Calculated properties

With r²SCAN+rVV10, we obtain for monoclinic Y$_{4}$In$_{3}$Te$_{8}$ in C2/m an average Bader volume per Y atom of 17.1 Å^3, an average Bader volume per In atom of 24.4 Å^3 and an average Bader volume per Te atom of 43.7 Å^3.
Calculations on orthorhombic FeRh$_{6}$Al$_{5}$ in Cmmm with DFT (r2SCAN) yield an average Bader volume per Fe atom of 10.0 Å^3, an average Bader volume per Rh atom of 20.6 Å^3 and an average Bader volume per Al atom of 5.1 Å^3.
With DFT (r2SCAN), we obtain for orthorhombic Ce$_{3}$RhPt$_{2}$InPb$_{2}$ in Amm2 an average Bader volume per Ce atom of 20.9 Å^3, an average Bader volume per Rh atom of 21.5 Å^3, an average Bader volume per Pt atom of 27.5 Å^3, an average Bader volume per In atom of 21.6 Å^3 and an average Bader volume per Pb atom of 25.8 Å^3.
Calculations on tetragonal V$_{5}$Cr$_{4}$Ni in P4/mmm with DFT (r2SCAN) yield an average Bader volume per V atom of 11.2 Å^3, an average Bader volume per Cr atom of 13.8 Å^3 and an average Bader volume per Ni atom of 14.6 Å^3.
Calculations on hexagonal BiTeI in P6$_{3}$mc with r²SCAN+rVV10 yield an average Bader volume per Bi atom of 26.6 Å^3, an average Bader volume per Te atom of 43.0 Å^3 and an average Bader volume per I atom of 45.8 Å^3.
Calculations on monoclinic Ca$_{4}$AsTe$_{2}$Br in P2/m with r²SCAN+rVV10 yield an average Bader volume per Ca atom of 14.7 Å^3, an average Bader volume per As atom of 43.8 Å^3, an average Bader volume per Te atom of 48.0 Å^3 and an average Bader volume per Br atom of 38.3 Å^3.
With DFT (r2SCAN), we obtain for monoclinic SrBi$_{2}$IrO$_{6}$ in P2$_{1}$/c an average Bader volume per Sr atom of 16.8 Å^3, an average Bader volume per Bi atom of 19.9 Å^3, an average Bader volume per Ir atom of 12.5 Å^3 and an average Bader volume per O atom of 13.2 Å^3.
Calculations on tetragonal Sr$_{2}$IrInC in P4/mmm with DFT (r2SCAN) yield an average Bader volume per Sr atom of 19.1 Å^3, an average Bader volume per Ir atom of 30.5 Å^3, an average Bader volume per In atom of 37.1 Å^3 and an average Bader volume per C atom of 14.0 Å^3.
With DFT (r2SCAN), we obtain for tetragonal ScCu$_{5}$Al$_{2}$ in P4/mmm an average Bader volume per Sc atom of 10.1 Å^3, an average Bader volume per Cu atom of 15.5 Å^3 and an average Bader volume per Al atom of 10.3 Å^3.
Calculations on TbPd2Ga in Pnma, no. 62 with DFT (r2SCAN) yield an average Bader volume per Tb atom of 16.8 Å^3, an average Bader volume per Pd atom of 20.8 Å^3 and an average Bader volume per Ga atom of 14.4 Å^3.
With DFT (r2SCAN), we obtain for CeNiGe in P63/mmc an average Bader volume per Ce atom of 20.0 Å^3, an average Bader volume per Ni atom of 16.4 Å^3 and an average Bader volume per Ge atom of 21.4 Å^3.
Calculations on rhombohedral Cs$_{8}$AuI$_{4}$Cl$_{3}$ in R$\bar{3}$m with r²SCAN+rVV10 yield an average Bader volume per Cs atom of 41.1 Å^3, an average Bader volume per Au atom of 50.4 Å^3, an average Bader volume per I atom of 62.5 Å^3 and an average Bader volume per Cl atom of 41.1 Å^3.
With DFT (r2SCAN), we obtain for monoclinic NiRuPt$_{6}$ in C2/m an average Bader volume per Ni atom of 10.1 Å^3, an average Bader volume per Ru atom of 13.1 Å^3 and an average Bader volume per Pt atom of 15.7 Å^3.
With DFT (r2SCAN), we obtain for orthorhombic RbMoO$_{2}$(AsO$_{4}$) in Fddd an average Bader volume per Rb atom of 26.8 Å^3, an average Bader volume per Mo atom of 9.2 Å^3, an average Bader volume per As atom of 7.6 Å^3 and an average Bader volume per O atom of 15.9 Å^3.
Calculations on hexagonal MgGa$_{2}$P$_{2}$ in P6$_{3}$/mmc with DFT (r2SCAN) yield an average Bader volume per Mg atom of 6.2 Å^3, an average Bader volume per Ga atom of 17.0 Å^3 and an average Bader volume per P atom of 27.9 Å^3.
With DFT (r2SCAN), we obtain for Zn3InGaO6 in R3m an average Bader volume per Zn atom of 10.5 Å^3, an average Bader volume per In atom of 11.8 Å^3, an average Bader volume per Ga atom of 7.9 Å^3 and an average Bader volume per O atom of 13.0 Å^3.
With r²SCAN+rVV10, we obtain for triclinic RbAg$_{2}$OsBr$_{8}$ in P$\bar{1}$ an average Bader volume per Rb atom of 28.8 Å^3, an average Bader volume per Ag atom of 20.5 Å^3, an average Bader volume per Os atom of 15.1 Å^3 and an average Bader volume per Br atom of 32.9 Å^3.
With r²SCAN+rVV10, we obtain for triclinic Au$_{2}$InSbSe$_{4}$ in P1 an average Bader volume per Au atom of 27.8 Å^3, an average Bader volume per In atom of 20.4 Å^3, an average Bader volume per Sb atom of 25.8 Å^3 and an average Bader volume per Se atom of 30.9 Å^3.
With DFT (r2SCAN), we obtain for hexagonal Zr$_{2}$Fe$_{3}$Sn in P6$_{3}$/mmc an average Bader volume per Zr atom of 15.3 Å^3, an average Bader volume per Fe atom of 15.5 Å^3 and an average Bader volume per Sn atom of 21.7 Å^3.
With DFT (r2SCAN), we obtain for rhombohedral Mg$_{4}$PdAg$_{2}$In in R$\bar{3}$m an average Bader volume per Mg atom of 6.3 Å^3, an average Bader volume per Pd atom of 31.4 Å^3, an average Bader volume per Ag atom of 28.8 Å^3 and an average Bader volume per In atom of 33.1 Å^3.
With DFT (r2SCAN), we obtain for Ni8Ir2Ge in C2/m an average Bader volume per Ni atom of 10.3 Å^3, an average Bader volume per Ir atom of 15.5 Å^3 and an average Bader volume per Ge atom of 12.7 Å^3.
Calculations on tetragonal MoPd$_{2}$Pt in I4/mmm with DFT (r2SCAN) yield an average Bader volume per Mo atom of 13.1 Å^3, an average Bader volume per Pd atom of 14.7 Å^3 and an average Bader volume per Pt atom of 17.3 Å^3.
Calculations on tetragonal Hf$_{5}$Ga$_{2}$Bi in I4/mcm with DFT (r2SCAN) yield an average Bader volume per Hf atom of 18.0 Å^3, an average Bader volume per Ga atom of 21.6 Å^3 and an average Bader volume per Bi atom of 30.1 Å^3.
Calculations on monoclinic TlSrPO$_{4}$ in P2$_{1}$/m with r²SCAN+rVV10 yield an average Bader volume per Tl atom of 31.5 Å^3, an average Bader volume per Sr atom of 17.1 Å^3, an average Bader volume per P atom of 2.8 Å^3 and an average Bader volume per O atom of 16.4 Å^3.